First-principles data

- wurtzite Al0.75Sc0.25N with Ca on 4.17% of the cation sites and O on 4.17% of the anion sites, zero stress, single Al34Sc12Ca2N46O2 SQS, monodomain state: r2SCAN (remark: not checked against measurements) C11 311 GPa, C12 142 GPa, C13 123 GPa, C33 237 GPa, C44 100 GPa
- Ba-doped polar orthorhombic Hf0.5Zr0.5O2 (Pca2₁) with Ba on 3.12% of cation sites and charge-compensating vacancies on 1.56% of O sites, (111) film, 0% biaxial strain, Zr16Hf15BaO63 SQS cell, single domain, axis 1 = long axis, axis 3 ∥ P (fluorite reference): r2SCAN+rVV10 (remark: not checked against measurements) C11 373 GPa, C22 365 GPa, C33 365 GPa, C23 119 GPa, C13 110 GPa, C12 140 GPa
- Pb-doped polar orthorhombic HfO2 (Pca2₁) with Pb on 3.12% of cation sites and charge-compensating vacancies on 1.56% of O sites, cell and ions relaxed to zero stress, single Hf31PbO63 SQS cell, single-domain state, 1 along the long axis, 3 along P measured from the fluorite phase: HSE06 (remark: not checked against measurements) C11 359 GPa, C22 391 GPa, C33 391 GPa, C23 123 GPa, C13 98 GPa, C12 131 GPa
- (Li, Sc)-codoped w-ZnO with Li on 8.33% and Sc on 8.33% of cation sites, zero stress, single Zn40Li4Sc4O48 SQS, monodomain state: r2SCAN+rVV10 (remark: not checked against measurements) C11 191 GPa, C12 121 GPa, C13 101 GPa, C33 154 GPa, C44 37 GPa
- (Zn, Ta)-codoped w-AlN with Zn on 33.3% and Ta on 16.7% of cation sites, zero stress, single Al24Zn16Ta8N48 SQS, monodomain state: r2SCAN (remark: not checked against measurements; linear only in small strains) C11 293 GPa, C12 129 GPa, C13 101 GPa, C33 204 GPa, C44 80 GPa
- wurtzite Al0.75Sc0.25N with Y on 8.33% of the cation sites, (0001) film at 0% biaxial strain, one quasi-random Al32Sc12Y4N48 cell, single domain: LDA (remark: not checked against measurements) C11 290 GPa, C12 156 GPa, C13 135 GPa, C33 208 GPa, C44 94 GPa
- dysprosium-doped wurtzite AlN (33.3% of cation sites), zero stress, single Al32Dy16N48 SQS, monodomain state: LDA (remark: not checked against measurements) C11 256 GPa, C12 137 GPa, C13 128 GPa, C33 226 GPa, C44 73 GPa
- noncentrosymmetric orthorhombic Pca2₁ polymorph of Hf0.5Zr0.5O2, (111) film, +3% biaxial strain, Hf16Zr16O64 SQS cell, single domain, axis 1 = long axis, axis 3 ∥ P (fluorite reference): LDA (remark: not checked against measurements) C11 313 GPa, C22 379 GPa, C33 376 GPa, C23 115 GPa, C13 87 GPa, C12 110 GPa
- cerium-doped HfO2 in the polar Pca2_1 phase, Ce on 12.5% of cation sites, (111) film, +2% biaxial strain, Hf28Ce4O64 SQS cell, single domain, axis 1 = long axis, axis 3 ∥ P (fluorite reference): r2SCAN (remark: not checked against measurements) C11 242 GPa, C22 368 GPa, C33 364 GPa, C23 115 GPa, C13 61 GPa, C12 90 GPa
- wurtzite-structure AlN alloyed with Sc at 33.3% cation-site occupancy, Sc atoms filling entire columns along c, no applied stress or strain, Al32Sc16N48 cell, mono-domain: LDA C11 312 GPa, C12 158 GPa, C13 139 GPa, C33 206 GPa, C44 101 GPa
- Ca-doped polar orthorhombic ZrO2 (Pca2₁) with Ca on 3.12% of cation sites and charge-compensating vacancies on 1.56% of O sites, (111) film, +1% biaxial strain, Zr31CaO63 SQS cell, single domain, axis 1 = long axis, axis 3 ∥ P (fluorite reference): PBEsol (remark: not checked against measurements) C11 321 GPa, C22 356 GPa, C33 356 GPa, C23 119 GPa, C13 101 GPa, C12 127 GPa
- polar orthorhombic (Pca21) HfO2 with Gd on 3.12% of the cation sites and Ta on 3.12% of the cation sites, cell and ions relaxed to zero stress, single Hf30GdTaO64 SQS cell, single-domain state, 1 along the long axis, 3 along P measured from the fluorite phase: LDA (remark: not checked against measurements) C11 422 GPa, C22 414 GPa, C33 394 GPa, C23 140 GPa, C13 133 GPa, C12 171 GPa